Computed values

formula; symmetry; case; measured; functional; remark; result
LiNbO2; P63/mmc; -; -; HSE06, on the structure from r2SCANh; -; electronic permittivity in HSE06 8.12
Sc3GeN2; #164; temperature: 300; -; Boltzmann equation in r2SCAN; "without scattering by electrons; metallic, and in good metals electrons carry most of the heat; the lattice part leaves out scattering by electrons, so may be too high"; "mean lattice thermal conductivity at 300 K by the Boltzmann equation in r2SCAN 5.39 W/(m K); lattice thermal conductivity in r2SCAN at 300 K in the worst direction 4.44 W/(m K); ratio of the lattice thermal conductivity in r2SCAN at 300 K in the best direction to that in the worst 1.32"
ZnBe2Te3; #9; -; -; strained cells' levels (r2SCAN, without spin-orbit coupling); -; electrons' deformation potential 2.0 eV
RuCu2Ga7; #128; -; -; r²SCAN; -; bulk modulus 114 GPa
Cr5Se6S2; #164; -; -; r²SCAN; -; energy of formation -0.81 eV/atom
Ca5VO6; #12; -; -; HSE; -; calculated band gap 3.19 eV
Sc2GeTe4; #12; -; -; r2SCAN+rVV10; -; "lattice thermal conductivity along a at 300 K by the Boltzmann equation in r2SCAN 1.05 W/(m K); lattice thermal conductivity along b at 300 K by the Boltzmann equation in r2SCAN 1.36 W/(m K); lattice thermal conductivity along c at 300 K by the Boltzmann equation in r2SCAN 1.10 W/(m K); free path beyond which half of the heat is carried at 300 K by the Boltzmann equation in r2SCAN 11.6 nm; mean lattice thermal conductivity with one isotope of each element at 300 K by the Boltzmann equation in r2SCAN 1.17 W/(m K); share of the heat-carrying phonons' scattering that is by four-phonon collisions at 300 K by the Boltzmann equation in r2SCAN 12.9 %"
Zn4Te3S; P-43m; -; -; Boltzmann equation in the hybrid HSE06; -; "ratio of the best direction's lattice thermal conductivity to the worst's at 300 K by the Boltzmann equation in HSE06 1.00; lattice thermal conductivity in its worst direction at 300 K by the Boltzmann equation in HSE06 10.11 W/(m K); mean width of the phonons, as a share of their frequency, in HSE06 at 300 K 1.7 %; mean lattice thermal conductivity at 300 K by the Boltzmann equation in HSE06 10.11 W/(m K)"
yavapaiite-type BaTi(PO4)2; -; -; -; r²SCAN; -; net moment 0.00 μB/atom
ZrVO3; #161; -; -; r2SCAN+U; without scattering by spins; "lattice thermal conductivity along a at 300 K by the Boltzmann equation in r2SCAN+U 14.76 W/(m K); lattice thermal conductivity along b at 300 K by the Boltzmann equation in r2SCAN+U 14.76 W/(m K); lattice thermal conductivity along c at 300 K by the Boltzmann equation in r2SCAN+U 19.69 W/(m K); lattice thermal conductivity in its best direction at 300 K by the Boltzmann equation in r2SCAN+U 19.69 W/(m K); mean lattice thermal conductivity with one isotope of each element at 300 K by the Boltzmann equation in r2SCAN+U 16.60 W/(m K)"
PbBi2Se4; #166; -; band gap = 0.32 eV; HSE06+D3; without spin-orbit coupling; calculated band gap 0.70 eV
Hf3B4; #71; -; -; r²SCAN; -; "density 11.84 g/cm³; energy above competing phases 9 meV/atom; cohesive energy 7.17 eV/atom; states at Fermi level 0.24 per eV per atom"
CaAg6Ge2; #164; -; -; r2SCAN+rVV10; -; "shear modulus 25 GPa; Young's modulus 67 GPa"
tricalcium divanadate; #12; -; Ca3V2O8 (R3c): formation enthalpy = -3782.5 kJ/mol (298 K); r²SCAN; -; energy of formation -3.08 eV/atom
ZnAs; Pbca; (111) surface; -; r²SCAN; -; ionization energy 4.57 eV
NaCaTiTaO6; #7; -; -; the Bethe-Salpeter equation for an X-ray absorption spectrum (on r2SCAN's bands); at one of O's 6 sites; cross-section at the first peak of the O K edge by the Bethe-Salpeter equation 0.96 Mb
bismuth tetratitanate; #15; -; -; r2SCANh; -; "electronic permittivity 5.61; lowest optical vibration at Γ 48 cm⁻¹; highest vibration at Γ, with the longitudinal shift 977 cm⁻¹"
Mn3Fe3(PO4)4; P-1; (02-1) surface; -; r²SCAN; -; surface energy 0.59 J/m2
tin(II) hydroxide chloride; #2; -; -; r2SCAN+rVV10; -; bulk modulus 10 GPa
Fe5SiO8; #160; -; -; r2SCAN+U; -; "shear modulus 68 GPa; Young's modulus 181 GPa"
Ce6ScO12; #148; -; -; r²SCAN; the magnetic order is undecided; "largest atomic moment 0.48 μB; magnetisation 0.12 T; lead of parallel spins over the best other order 4 meV per magnetic atom"
wurtzite-derived Zn3MoN4; -; -; -; Boltzmann equation in r2SCAN; -; "share of the lattice thermal conductivity that is tunnelling between modes at 300 K by the Boltzmann equation in r2SCAN 0.84 %; ratio of the best direction's lattice thermal conductivity to the worst's at 300 K by the Boltzmann equation in r2SCAN 1.22; lattice thermal conductivity in r2SCAN at 300 K in the worst direction 28.9 W/(m K); mean width of the phonons, as a share of their frequency, at 300 K by the Boltzmann equation in r2SCAN 1.08 %; mean lattice thermal conductivity at 300 K by the Boltzmann equation in r2SCAN 31.42 W/(m K)"
Ca3La2Sb3O14; #12; -; -; r²SCAN; -; "shear modulus 79 GPa; Young's modulus 199 GPa"
ferrous selenate; #63; -; -; r2SCAN+U; -; bulk modulus 66 GPa